Simulation summary

H2CrO2 [Cmc2_1, #36], 2D slab, layer count 1
functional: rVV10
remark: not the ground state
net spin moment: 0.80 μ_B/atom

Ta2WSi6, (001)-oriented film, ~13 Å thick ({0001} of the parent hexagonal lattice), outermost Ta replaced by V
functional: DFT-PBE
net spin moment: 0.11 μ_B/atom

alpha-Co
functional: LDA (VWN)
net spin moment: 1.59 μ_B/atom
expt.: saturation moment per atom = 1.72 μB (extrapolated to 0 K)

Fe3Sn [Fm-3m, #225], (110) surface, 8.4 Å thick layer
functional: DFT-PBEsol
net spin moment: 1.76 μ_B/atom

B2 CoFe [Pm-3m]
functional: DFT-r2SCAN
net spin moment: 2.40 μ_B/atom
expt.: saturation moment per atom = 2.4 μB (nearly complete atomic order)

CsCl-type SiCo [Pm-3m, #221], (110) surface, 13.8 Å thick layer
functional: DFT-PBEsol
net spin moment: 0.22 μ_B/atom

HfCoNiSi2 [I-4m2]
functional: RPBE
net spin moment: 0.16 μ_B/atom

BaSrSbVO6 [F-43m]
functional: DFT-PBEsol
net spin moment: 0.20 μ_B/atom

CoSnO3 [R3c, #161]
functional: PBE+U
remark: not the ground state
net spin moment: 0.60 μ_B/atom

orthorhombic Co2Si
functional: DFT-PBE
net spin moment: 0.19 μ_B/atom

Mg2MnB6 [C2/m], (001) surface, 18.6 Å film
functional: DFT-PBE
net spin moment: 0.29 μ_B/atom

Fe3Co2Ni [P4/mmm, #123], (110) surface, 8.1 Å thick layer
functional: DFT-PBEsol
net spin moment: 2.11 μ_B/atom